Simulation summary

methylated amorphous SiO2 with 2.8 × 10¹⁴ Si-CH3/cm² and 1.4 × 10¹⁴ OH/cm² (SiOCH model), tricarbonyl(trimethylenemethane)ruthenium adsorbed on a full inhibitor layer of methanesulfonic acid (bound by MeSO3H + OH* → CH3SO3* + H2O; 0.7 per nm²), 1.45 nm² supercell, gas pressure 10 Pa by transition-state theory on ωB97M-V//r2SCAN+rVV10 (remark: not checked against measurements; one patch of a glass that a learned potential made; the slab may have a lower form; with estimated vibrations) -> log10 of the equilibrium fractional coverage by the intact molecule, ignoring reactions (250 °C) -9.4